Within GGA-PBEsol, CdZn3STe3 in Cm is found to have a hole effective mass mh* harmonically averaged over directions of 0.191 m₀. The (11-20) surface of HfTa2MoC3 in R3m (7.8 Å film) was studied in r²SCAN, where its density of states within about 0.2 eV of the Fermi energy equals 0.548 states/eV per atom. A (010)-oriented surface of monoclinic Sr3Cd2P4 in C2/m (8.6 Å slab) was studied in HSE, where its ionization potential equals 3.40 eV. NaSbSeS in P2/m was studied in LAK, where its theoretical band gap equals 1.26 eV. Selenium incorporated on the zinc sublattice (Se_Zn) in β-ZnMoO4 (1 in every 4 substituted) was studied in r²SCAN+D3(BJ) (remark: doubtful: differences from other cells or methods may come from unequal k-meshes, smearings or other settings), where its largest local spin magnetic moment μ_spin equals 0.478 Bohr magnetons. Within HSE, the (111) surface of SrTl3 in Pm-3m (16.9 Å film) is found to have a theoretical band gap of 0.00 eV. A (110)-oriented surface of tetragonal Ti2Pd2GaBi in I-42d (4.3 Å slab) was studied in r²SCAN+D3(BJ), where its E_surf equals 1.59 J/m². monoclinic Hg2Zn2S3Se in Cm was studied in vdW-DF-cx, where its electron band mass equals 0.07 m₀. Within optB88-vdW, Al substituting for Mg in MgTiGa2 in P4/mmm (1 in 8) (remark: doubtful: it includes the strain energy of another functional's geometry) is found to have a ΔE_sub of -0.16 eV. Ba2Sr2Bi2S in I4/mmm was studied in r²SCAN, where its cell volume per atom equals 40.4 A^3/atom. Within GGA-PBEsol, a neutral copper vacancy (V_Cu) (site 2 of 7) in orthorhombic AuCu14Al in Amm2 (cell size N_atoms = 48) is found to have a density of states within about 0.4 eV of the Fermi energy of 0.315 states/eV per atom. rhombohedral SrCoNi2 in R-3m was studied in LDA, where its cell volume per atom equals 17.0 A^3/atom. Within HSE03, a (100)-oriented surface of tetragonal RaMnSbF in P4/nmm (6.7 Å slab) (remark: not the ground state) is found to have a largest local spin magnetic moment μ_spin of 4.191 Bohr magnetons. Within r²SCAN, tungsten incorporated on the zirconium sublattice (W_Zr) in tetragonal MgSc2Zr in P4/mmm (1 in every 8 substituted) is found to have a lattice parameter a of 3.249 Å, a lattice constant c of 8.844 Å, an average distance from the dopant site to its 12 nearest neighbors of 3.114 Å and a change in average atomic volume of -2.016 %. A neutral Al vacancy (next to 4 Ag and 8 Al) in AgAl in C2/m (24-atom cell) was studied in r²SCAN, where its average outward displacement of the defect's nearest neighbors equals -0.032 Å and its largest displacement magnitude among host-lattice atoms equals 0.067 Å. A (110)-oriented surface of tetragonal MoPt2Ag in P4/mmm (5.9 Å slab) was studied in HSE, where its theoretical band gap equals 0.00 eV. Within HSE12, a (110)-oriented surface of tetragonal Zn2OS in I-42d (3.5 Å slab) is found to have an electron affinity χ of 2.97 eV. Within GGA-PBEsol, a film with its surfaces parallel to the (100) planes of Ni5Ge (ca. 11 Å thick) is found to have a magnetic moment per atom of 0.20 Bohr magnetons per atom. Within SevenNet-0 (machine-learned potential), hexagonal Rb2KAs in P6_3/mmc is found to have a cell volume per atom of 42.4 A^3/atom. Within r²SCAN, a neutral sulfur vacancy (V_S) in tetragonal Co2AuS4 in I4_1/amd (28-atom simulation cell, with respect to the elemental phases) is found to have a ΔEf of 2.00 eV. A (001)-oriented surface of orthorhombic MgLa2 in Cmcm (11.4 Å slab) was studied in PBEsol+D3(BJ) (remark: doubtful: the cells may differ in a second way, such as a distortion that only some of them made, so their differences needn't come from the stated change), where its density of states within about 0.2 eV of the Fermi energy equals 1.303 states/eV per atom. The neutral oxygen self-interstitial (O_i) in triclinic Na4TiO4 in P-1 (cell size N_atoms = 36) was studied in HSE, where its theoretical largest Eg near the Fermi energy equals 4.935 eV and its theoretical energy gap between occupied and unoccupied states equals 4.935 eV. Within GGA-PBEsol, palladium incorporated on the gold sublattice (Pd_Au) (8-fold site) in hexagonal CaAu5 in P6/mmm (1 in every 30 substituted) (remark: doubtful) is found to have a ΔE_sub of -0.44 eV. Within r²SCAN, gold incorporated on the ruthenium sublattice (Au_Ru) in tetragonal Ru2IrCuAl2 in P4/mmm (1 in every 8 substituted) (remark: doubtful) is found to have a ΔE_sub of -0.34 eV.